DFT results

compound; space group; case; functional; surface energy [J/m²]
(010)-oriented Al4As2PSb surface; Cm; 6.1 Å thick; DFT-PBEsol; 0.8